Computed values

a dielectric-dependent hybrid with spin–orbit coupling predicts that PbTiO3/Ba0.5Pb0.5TiO3 on PbTiO3(001) (remark: this method failed a lab check: barrier for electrons) has an electron barrier from the first layer into the second layer of -0.051 eV.
a dielectric-dependent hybrid with spin–orbit coupling gives the interface of SrZr0.75Ti0.25O3 with PbZrO3, (001) orientation, at the in-plane lattice constant of PbZrO3 (remark: this method failed a lab check: barrier for electrons) an electron barrier from the first layer into the second layer of -0.145 eV.
HSE06 with spin–orbit coupling predicts that the interface of In0.125Al0.875As with AlAs, (001) orientation, at the in-plane lattice constant of GaAs has an electron barrier from the first layer into the second layer of -0.037 eV, a hole barrier from the first layer into the second layer of 0.139 eV, a calculated band gap of the first layer of 1.869 eV and a calculated band gap of the second layer of 1.971 eV.
HSE06 with spin–orbit coupling predicts that the interface of Cd0.375Mg0.625Te with Zn0.3125Mg0.6875Te, (001) orientation, at the in-plane lattice constant of CdTe has an electron barrier from the first layer into the second layer of 0.197 eV, a hole barrier from the first layer into the second layer of -0.029 eV, a calculated band gap of the first layer of 2.219 eV and a calculated band gap of the second layer of 2.386 eV.
HSE06 with spin–orbit coupling predicts that the interface of In0.25Ga0.75As0.25Sb0.75 with InAs, (110) orientation, at the in-plane lattice constant of GaSb has an electron barrier from the first layer into the second layer of -0.578 eV, a hole barrier from the first layer into the second layer of 0.498 eV, a calculated band gap of the first layer of 0.334 eV and a calculated band gap of the second layer of 0.253 eV.
a dielectric-dependent hybrid with spin–orbit coupling predicts that Ba0.5Ca0.5ZrO3/KTaO3 on Ba0.5Ca0.5ZrO3(001) (remark: this method failed a lab check: barrier for electrons) has an electron barrier from the first layer into the second layer of -1.537 eV.
a dielectric-dependent hybrid with spin–orbit coupling gives the interface of PbTiO3 with Sr0.5Pb0.5TiO3, (001) orientation, at the in-plane lattice constant of SrTiO3 (remark: this method failed a lab check: barrier for electrons) an electron barrier from the first layer into the second layer of 0.074 eV.
HSE06 with spin–orbit coupling predicts that InAs0.875P0.125/AlAs0.4375Sb0.5625 on InP(001) has an electron barrier from the first layer into the second layer of 1.012 eV, a hole barrier from the first layer into the second layer of 0.020 eV, a calculated band gap of the first layer of 0.447 eV and a calculated band gap of the second layer of 1.480 eV.
HSE06 with spin–orbit coupling predicts that the interface of In0.125Ga0.875P with GaAs, (001) orientation, at the in-plane lattice constant of GaAs has an electron barrier from the first layer into the second layer of -0.131 eV, a hole barrier from the first layer into the second layer of -0.311 eV, a calculated band gap of the first layer of 1.747 eV and a calculated band gap of the second layer of 1.304 eV.
HSE06 with spin–orbit coupling gives the interface of MgSe with Hg0.6875Mg0.3125Se, (001) orientation, at the in-plane lattice constant of CdS0.375Se0.625 an electron barrier from the first layer into the second layer of -1.783 eV, a hole barrier from the first layer into the second layer of -0.959 eV, a calculated band gap of the first layer of 3.445 eV and a calculated band gap of the second layer of 0.702 eV.
HSE06 with spin–orbit coupling gives ZnS0.0625Te0.9375/Hg0.375Cd0.625S0.375Se0.625 on GaSb(001) an electron barrier from the first layer into the second layer of -1.662 eV, a hole barrier from the first layer into the second layer of 0.677 eV, a calculated band gap of the first layer of 1.864 eV and a calculated band gap of the second layer of 0.879 eV.
HSE06 with spin–orbit coupling predicts that the interface of Zn0.875Cd0.125Se with MgS0.875Se0.125, (001) orientation, at the in-plane lattice constant of GaAs has an electron barrier from the first layer into the second layer of 0.661 eV, a hole barrier from the first layer into the second layer of 1.434 eV, a calculated band gap of the first layer of 2.139 eV and a calculated band gap of the second layer of 4.234 eV.
a dielectric-dependent hybrid with spin–orbit coupling predicts that the interface of YAl0.25In0.75O3 with PbHfO3, (001) orientation, at the in-plane lattice constant of BaHf0.5Ge0.5O3 (remark: this method failed a lab check: barrier for electrons) has an electron barrier from the first layer into the second layer of -0.895 eV.
HSE06 with spin–orbit coupling predicts that the interface of In0.3125Ga0.6875P with GaAs0.6875P0.3125, (001) orientation, at the in-plane lattice constant of GaAs has an electron barrier from the first layer into the second layer of -0.099 eV, a hole barrier from the first layer into the second layer of -0.311 eV, a calculated band gap of the first layer of 1.960 eV and a calculated band gap of the second layer of 1.550 eV.
HSE06 with spin–orbit coupling predicts that Al0.5Ga0.5As0.8125Sb0.1875/GaAs on GaAs(001) has an electron barrier from the first layer into the second layer of -0.284 eV, a hole barrier from the first layer into the second layer of 0.029 eV, a calculated band gap of the first layer of 1.559 eV and a calculated band gap of the second layer of 1.304 eV.
HSE06 with spin–orbit coupling gives In0.5Ga0.5As/InAs0.5P0.5 on InP(001) an electron barrier from the first layer into the second layer of 0.057 eV, a hole barrier from the first layer into the second layer of 0.125 eV, a calculated band gap of the first layer of 0.652 eV and a calculated band gap of the second layer of 0.834 eV.
HSE06 with spin–orbit coupling gives the interface of InAs0.5625P0.4375 with In0.9375Ga0.0625As, (001) orientation, at the in-plane lattice constant of GaAs0.0625Sb0.9375 an electron barrier from the first layer into the second layer of -0.206 eV, a hole barrier from the first layer into the second layer of -0.123 eV, a calculated band gap of the first layer of 0.616 eV and a calculated band gap of the second layer of 0.286 eV.
a dielectric-dependent hybrid with spin–orbit coupling predicts that the interface of KNbO3 with SrZrO3, (001) orientation, at the in-plane lattice constant of PrScO3 (remark: this method failed a lab check: barrier for electrons) has an electron barrier from the first layer into the second layer of 2.482 eV.
HSE06 with spin–orbit coupling predicts that the interface of AlAs0.4375Sb0.5625 with GaAs0.25Sb0.75, (001) orientation, at the in-plane lattice constant of GaSb has an electron barrier from the first layer into the second layer of -0.429 eV, a hole barrier from the first layer into the second layer of -0.549 eV, a calculated band gap of the first layer of 1.303 eV and a calculated band gap of the second layer of 0.325 eV.
HSE06 with spin–orbit coupling gives the interface of Si0.40625Ge0.59375 with Si0.96875Sn0.03125, (001) orientation, at the in-plane lattice constant of Si0.75Ge0.25 an electron barrier from the first layer into the second layer of -0.299 eV, a hole barrier from the first layer into the second layer of 0.447 eV, a calculated band gap of the first layer of 0.834 eV and a calculated band gap of the second layer of 0.982 eV.
HSE06 with spin–orbit coupling gives the interface of In0.625Ga0.375Sb with InAs, (001) orientation, at the in-plane lattice constant of AlSb an electron barrier from the first layer into the second layer of -0.720 eV, a hole barrier from the first layer into the second layer of 0.686 eV, a calculated band gap of the first layer of 0.210 eV and a calculated band gap of the second layer of 0.175 eV.
HSE06 with spin–orbit coupling predicts that the interface of Al0.5625Ga0.4375N with Al0.6875Ga0.3125N, (0001) orientation, at the in-plane lattice constant of GaN has an electron barrier from the first layer into the second layer of 0.191 eV, a calculated band gap of the first layer of 4.217 eV and a calculated band gap of the second layer of 4.447 eV.
HSE06 with spin–orbit coupling predicts that the interface of AlSb with InP0.625Sb0.375, (110) orientation, at the in-plane lattice constant of InP0.375Sb0.625 has an electron barrier from the first layer into the second layer of -1.262 eV, a hole barrier from the first layer into the second layer of -0.020 eV, a calculated band gap of the first layer of 1.396 eV and a calculated band gap of the second layer of 0.114 eV.
In the lab, the interface of GaSb with InAs shows a valence band offset of 0.51 eV (GaSb's edge is the higher, broken-gap lineup; from measured gap break plus InAs gap). In the lab, the interface of InAs with GaSb shows a conduction band offset of 0.88 eV (GaSb's edge is the higher, 300 K). HSE06 with spin–orbit coupling predicts that the interface of GaSb with InAs, (001) orientation, at the in-plane lattice constant of AlAs0.1875Sb0.8125 has an electron barrier from the first layer into the second layer of -0.911 eV, a hole barrier from the first layer into the second layer of 0.602 eV, a calculated band gap of the first layer of 0.616 eV and a calculated band gap of the second layer of 0.307 eV.
HSE06 with spin–orbit coupling predicts that the interface of InP with In0.8125Ga0.1875As0.9375P0.0625, (001) orientation, at the in-plane lattice constant of InP has an electron barrier from the first layer into the second layer of -0.411 eV, a hole barrier from the first layer into the second layer of -0.498 eV, a calculated band gap of the first layer of 1.384 eV and a calculated band gap of the second layer of 0.475 eV.
HSE06 with spin–orbit coupling gives the interface of Al0.3125Ga0.6875As with GaAs, (001) orientation, at the in-plane lattice constant of GaAs an electron barrier from the first layer into the second layer of -0.233 eV, a hole barrier from the first layer into the second layer of -0.181 eV, a calculated band gap of the first layer of 1.718 eV and a calculated band gap of the second layer of 1.304 eV.
HSE06 with spin–orbit coupling predicts that the interface of In0.375Al0.625P with In0.5Al0.5P, (001) orientation, at the in-plane lattice constant of In0.375Al0.625P has an electron barrier from the first layer into the second layer of 0.097 eV, a hole barrier from the first layer into the second layer of -0.077 eV, a calculated band gap of the first layer of 2.189 eV and a calculated band gap of the second layer of 2.210 eV.
HSE06 with spin–orbit coupling gives In0.625Al0.25Ga0.125As/InP on InP(001) an electron barrier from the first layer into the second layer of 0.116 eV, a hole barrier from the first layer into the second layer of 0.344 eV, a calculated band gap of the first layer of 0.924 eV and a calculated band gap of the second layer of 1.384 eV.
HSE06 with spin–orbit coupling predicts that the interface of GaAs with GaAs0.875P0.125, (001) orientation, at the in-plane lattice constant of GaAs has an electron barrier from the first layer into the second layer of 0.063 eV, a hole barrier from the first layer into the second layer of 0.034 eV, a calculated band gap of the first layer of 1.304 eV and a calculated band gap of the second layer of 1.401 eV.
HSE06 with spin–orbit coupling gives the interface of In0.1875Al0.125Ga0.6875N with AlN, (0001) orientation, at the in-plane lattice constant of GaN an electron barrier from the first layer into the second layer of 1.727 eV, a calculated band gap of the first layer of 2.760 eV and a calculated band gap of the second layer of 5.080 eV.
HSE06 with spin–orbit coupling gives the interface of GaAs with In0.1875Al0.5Ga0.3125As, (110) orientation, at the in-plane lattice constant of GaAs an electron barrier from the first layer into the second layer of 0.266 eV, a hole barrier from the first layer into the second layer of 0.170 eV, a calculated band gap of the first layer of 1.304 eV and a calculated band gap of the second layer of 1.740 eV.
HSE06 with spin–orbit coupling predicts that the interface of Zn0.8125Cd0.1875Se with ZnS0.6875Te0.3125, (110) orientation, at the in-plane lattice constant of GaAs has an electron barrier from the first layer into the second layer of 0.169 eV, a hole barrier from the first layer into the second layer of -0.287 eV, a calculated band gap of the first layer of 2.072 eV and a calculated band gap of the second layer of 1.954 eV.